r2SCAN+rVV10 predicts that ZrSiTe4 (Cmc21) (for T = 300 K) has a lattice thermal conductivity (κ_l) along [100] of 8.7 W/m·K, a lattice thermal conductivity κ_l in the b direction of 1.2 W/m·K and a lattice thermal conductivity along the c axis of 3.0 W/m·K.
r2SCAN gives EuIr2P2 (P3221) (for T = 600 K) a κ_L of 2.7 W/m·K, a monoisotopic lattice thermal conductivity of 2.7 W/m·K, a phonon thermal conductivity for a grain size of 100 nm of 2.0 W/m·K, a lattice heat diffusivity of 1.2 mm²/s, a constant-volume heat capacity of 2.20 MJ/(m³ K) and a heat-capacity-weighted anharmonic phonon linewidth as a percentage of frequency of 1.3.
r2SCAN+rVV10 gives NaAg3HfSe4 (P-43m) (at 300 K) a κ_L of 0.59 W/m·K, a monoisotopic lattice thermal conductivity of 0.59 W/m·K, a phonon thermal conductivity for a grain size of 100 nm of 0.49 W/m·K, a lattice heat diffusivity of 0.40 mm²/s, a constant-volume heat capacity of 1.47 MJ/(m³ K) and a heat-capacity-weighted anharmonic phonon linewidth as a percentage of frequency of 6.4.
r2SCAN+rVV10 predicts that ordered Ba0.5Sr0.25Ca0.25S (P2/m) (for T = 300 K) has a lattice thermal conductivity (κ_l) along [100] of 4.5 W/m·K, a lattice thermal conductivity κ_l in the b direction of 5.2 W/m·K and a lattice thermal conductivity along the c axis of 4.5 W/m·K.
r2SCAN+U gives spinel manganese gallate (for T = 600 K) a κ_L of 7.4 W/m·K, a monoisotopic lattice thermal conductivity of 7.4 W/m·K, a phonon thermal conductivity for a grain size of 100 nm of 4.8 W/m·K, a lattice heat diffusivity of 2.1 mm²/s, a constant-volume heat capacity of 3.57 MJ/(m³ K) and a heat-capacity-weighted anharmonic phonon linewidth as a percentage of frequency of 4.2.
r2SCAN+U predicts that Ba4CeMn3O12 (R-3m) (for T = 300 K) has a κ_L of 2.9 W/m·K, a monoisotopic lattice thermal conductivity of 2.9 W/m·K, a phonon thermal conductivity for a grain size of 100 nm of 2.4 W/m·K, a lattice heat diffusivity of 1.2 mm²/s, a constant-volume heat capacity of 2.38 MJ/(m³ K) and a heat-capacity-weighted anharmonic phonon linewidth as a percentage of frequency of 1.9.
r2SCAN+rVV10 gives Ba3Sb2 (tribarium diantimonide) (P-3m1) (for T = 600 K) a lattice thermal conductivity (κ_l) along [100] of 0.62 W/m·K, a lattice thermal conductivity κ_l in the b direction of 0.62 W/m·K and a lattice thermal conductivity along the c axis of 0.55 W/m·K.
r2SCAN predicts that TbBi2O4Br (P4/mmm) (for T = 600 K) has a lattice thermal conductivity (κ_l) along [100] of 4.5 W/m·K, a lattice thermal conductivity κ_l in the b direction of 4.5 W/m·K and a lattice thermal conductivity along the c axis of 0.82 W/m·K.